{"formula": "AgCuCo2F8", "sg": "Cmmm", "xc": "r2SCAN+U", "silver site moment [μB]": -0.38, "copper site moment [μB]": -0.93, "cobalt site moment [μB]": 2.59}
{"formula": "Hf6FeSi2", "sg": "P-62m", "xc": "r2SCAN", "iron site moment [μB]": 1.81}
{"formula": "Na3AmF6", "sg": "P21/c", "xc": "r2SCAN", "americium site moment [μB]": 5.36}
{"formula": "MgMnSc2O6", "sg": "R-3", "xc": "r2SCAN+U", "manganese site moment [μB]": 2.61}
{"formula": "CsMgTiBr6", "sg": "C2", "xc": "r2SCAN+U+rVV10", "titanium site moment [μB]": 0.89}
{"formula": "Cu3RuF8", "sg": "P21", "xc": "r2SCAN+U", "ruthenium site moment [μB]": 0.70}
{"formula": "K3LiPa3Se8", "sg": "R-3m", "xc": "r2SCAN+rVV10", "protactinium site moment [μB]": 0.95}
{"formula": "EuAl2Se4", "sg": "Cccm", "xc": "r2SCAN+rVV10", "europium site moment [μB]": 6.92}
{"formula": "Tl3Np2ZrS6", "sg": "C2/m", "xc": "r2SCAN+rVV10", "neptunium site moment [μB]": 3.65, "zirconium site moment [μB]": 0.36}
{"formula": "La2AgMnSe5", "sg": "Cmcm", "xc": "r2SCAN", "silver site moment [μB]": -0.04, "manganese site moment [μB]": 4.06}
{"formula": "Tl2PbUBr8", "sg": "P-1", "xc": "r2SCAN+U", "uranium site moment [μB]": 1.96}
{"formula": "MnPaReO6", "sg": "P-31c", "xc": "r2SCAN+U", "manganese site moment [μB]": 4.22, "protactinium site moment [μB]": -0.08, "rhenium site moment [μB]": -0.76}
{"formula": "CuPuSnS3", "sg": "P21/m", "xc": "r2SCAN", "plutonium site moment [μB]": 4.74}
{"formula": "K4Ce3InSe8", "sg": "R-3m", "xc": "r2SCAN+rVV10", "cerium site moment [μB]": 0.97}
{"formula": "Zr6CrBi2", "sg": "P-62m", "xc": "r2SCAN", "chromium site moment [μB]": 2.72}
{"formula": "GdY15O24", "sg": "C2", "xc": "r2SCAN", "gadolinium site moment [μB]": 6.85}